Calculated properties

We ran r²SCAN+rVV10 on the Zr2Se(100) [Pnnm]/TbZn(110) [Pm-3m] interface and found that its work of separation W_sep is 1.82 J/m^2, its shortest nearest-neighbour distance across the interface is 2.72 Å and its contact potential difference Φ(Zr2Se) − Φ(TbZn) is 0.331 eV. We ran r²SCAN+rVV10 on the Ti3InN(110) [Pm-3m]/LuIr2(110) [Fd-3m] interface and found that its work of separation W_sep is 5.75 J/m^2, its shortest nearest-neighbour distance across the interface is 2.48 Å and its contact potential difference Φ(Ti3InN) − Φ(LuIr2) is -1.22 eV. When the Ta(110) [Im-3m]/BaCu2Se2(100) [Pnma] interface is calculated with r²SCAN+rVV10 (remark: this method failed a lab check: work of separation), the work of separation W_sep is 3.16 J/m^2. When CaSi on top of SiGe(001) is calculated with r²SCAN, the interfacial energy σ is 0.458 J/m^2. We ran r²SCAN+rVV10 on the Mg(0001) [P63/mmc]/RbDyS2(0001) [R-3m] interface, coincidence cell 2 and found that its shortest nearest-neighbour distance across the interface is 3.96 Å and its interface dipole potential is 2.01 eV. We ran dielectric-dependent PBE0 on amorphous Pr0.6Al0.4O1.5 on GaN (remark: a learned potential made the glass; 4f levels left out) and found that its calculated Eg,ins is 5.75 eV. We ran r²SCAN+rVV10 on the Sn(100) [I41/amd]/ZrC(100) [Fm-3m] interface and found that its work of separation W_sep is 1.41 J/m^2, its shortest nearest-neighbour distance across the interface is 2.27 Å and its contact potential difference Φ(Sn) − Φ(ZrC) is 0.0312 eV. When monolayer WSe2 on Pt(110) is calculated with r²SCAN+rVV10, the Wad (unrelaxed) is 1.52 J/m^2, the interfacial spacing is 2.32 Å, the WF of the contact is 5.36 eV and the vacuum level change (sheet-covered minus bare surface) is -0.910 eV. We ran r²SCAN+rVV10 on the Li(110) [Im-3m]/Ti5Si3(10-10) [P63/mcm] interface, coincidence cell 2 and found that its work of separation W_sep is 1.92 J/m^2, its shortest nearest-neighbour distance across the interface is 2.56 Å and its contact potential difference Φ(Li) − Φ(Ti5Si3) is -1.32 eV. We ran r²SCAN+rVV10 on the TiN(100) [Fm-3m]/SrSi6N8(100) [Imm2] interface and found that its shortest nearest-neighbour distance across the interface is 1.80 Å and its interface dipole potential is -2.06 eV. When the GeTe(11-20) [R3m]/SnSe2(0001) [P-3m1] interface is calculated with r²SCAN+rVV10, the work of separation W_sep is 0.314 J/m^2, the shortest nearest-neighbour distance across the interface is 3.15 Å and the interface dipole potential is -0.818 eV. We ran r²SCAN on a film of Ir3Ga on a-HfSiO4 (remark: a learned potential made the glass; this method failed a lab check: effective work function on HfO₂) and found that its effective work function of the metal on the dielectric is 4.74 eV. When I4/mcm Ta2Si(112) on Pm-3m Pd3Sn(111) is calculated with r²SCAN+rVV10, the work of separation W_sep is 3.64 J/m^2, the shortest nearest-neighbour distance across the interface is 2.39 Å and the contact potential difference Φ(Ta2Si) − Φ(Pd3Sn) is -0.556 eV. We ran r²SCAN+rVV10 on the TiN(100) [Fm-3m]/CoAl2O4(100) [Fd-3m] interface (remark: this method failed a lab check: work of separation) and found that its work of separation W_sep is 2.38 J/m^2. When a CdSiAs2(110) [I-42d]/CdS(10-10) [P63mc] junction is calculated with r²SCAN+rVV10 with HSE06 band edges, the VBM of CdSiAs2 relative to CdS is 1.16 eV and the CBM of CdSiAs2 relative to CdS is 0.419 eV. When Ni4P3Y in No. 123 is calculated with r²SCAN+rVV10, the work of adhesion to a (0001) sapphire substrate from r2SCAN with rVV10 dispersion is 1.90 J/m^2. We ran r²SCAN+rVV10 with HSE06 band edges on a CuI(110) [F-43m]/La2Zr2O7(110) [Fd-3m] junction and found that its VBM of CuI relative to La2Zr2O7 is 2.16 eV and its CBM of CuI relative to La2Zr2O7 is -0.832 eV. We ran r²SCAN+rVV10 on the ZrSe3(001) [P21/m]/SiGe(110) [F-43m] interface and found that its work of separation W_sep is 0.561 J/m^2, its shortest nearest-neighbour distance across the interface is 2.41 Å and its interface dipole potential is 0.285 eV. When R-3m Sb2Te3(0001) on P21/m HfS3(001), fit 2 is calculated with r²SCAN+rVV10 with HSE06 band edges, the VBM of Sb2Te3 relative to HfS3 is 1.72 eV and the CBM of Sb2Te3 relative to HfS3 is -0.00838 eV. We ran r²SCAN+rVV10 with HSE06 band edges on an YPtSb(100) [F-43m]/BaHfN2(001) [P4/nmm] junction and found that its VBM of YPtSb relative to BaHfN2 is 0.552 eV and its CBM of YPtSb relative to BaHfN2 is -0.947 eV. When the CdSe(110) [F-43m]/CsH(110) [Fm-3m] interface, coincidence cell 3 is calculated with r²SCAN+rVV10, the work of separation W_sep is 1.03 J/m^2, the shortest nearest-neighbour distance across the interface is 1.83 Å and the interface dipole potential is 3.09 eV. We ran r²SCAN with HSE06 band edges on Sc on top of AlGaSb2(001) (remark: this method failed a lab check: a barrier's change between two contacts on one III–V crystal; this method failed a lab check: a barrier's change between two nitrides or other such compounds on Si or Ge) and found that its n-type Schottky barrier is 0.103 eV and its p-type Schottky barrier is 0.745 eV. We ran r²SCAN+rVV10 on P63/mmc NbSe2(0001) on Fm-3m TiC(100) and found that its work of separation W_sep is 0.817 J/m^2, its shortest nearest-neighbour distance across the interface is 2.79 Å and its contact potential difference Φ(NbSe2) − Φ(TiC) is 1.19 eV. When the ZnS(110) [F-43m]/ThO2(110) [Fm-3m] interface is calculated with r²SCAN+rVV10, the work of separation W_sep is 1.35 J/m^2, the shortest nearest-neighbour distance across the interface is 1.97 Å and the interface dipole potential is 2.66 eV. We ran r²SCAN on CeSb in Fm-3m and found that its mass per unit volume is 6.37 g/cm³, its E_hull (compound itself excluded from the hull) is -232 meV atom⁻¹, its cohesive energy is 4.67 eV/atom and its density of states at the Fermi energy is 0.31 per eV per atom. When a CdSe(110) [F-43m]/ZrSiO4(100) [I41/amd] junction is calculated with r²SCAN+rVV10 with HSE06 band edges, the VBM of CdSe relative to ZrSiO4 is 2.79 eV and the CBM of CdSe relative to ZrSiO4 is -2.31 eV. When a ZnTe(110) [F-43m]/RbHoSe2(10-14) [R-3m] junction is calculated with r²SCAN+rVV10 with HSE06 band edges (remark: 4f levels left out), the VBM of ZnTe relative to RbHoSe2 is 0.501 eV and the CBM of ZnTe relative to RbHoSe2 is -0.0292 eV. We ran HSE on Ga2O6Sr3 in No. 139 and found that its calculated smallest valence-to-conduction band separation at the same k-point is 3.57 eV and its calculated Eg^SOC is 2.85 eV. We ran r²SCAN+rVV10 on P4/nmm LaOCl(001) on P4/nmm ThOS(001) and found that its work of separation W_sep is 0.914 J/m^2, its shortest nearest-neighbour distance across the interface is 3.03 Å and its interface dipole potential is -0.220 eV. We ran r²SCAN+rVV10 with HSE06 band edges on monolayer GeI2 stacked on monolayer PtSTe and found that its CBM of GeI2 relative to PtSTe is 0.150 eV. When the (010) surface of FeCo6Ga3 in P21/m is calculated with r²SCAN, the work function Φ is 4.73 eV. We ran r²SCAN+rVV10 on the Pt(110) [Fm-3m]/AgAlO2(10-10) [P63/mmc] interface (remark: this method failed a lab check: work of separation) and found that its work of separation W_sep is 1.56 J/m^2.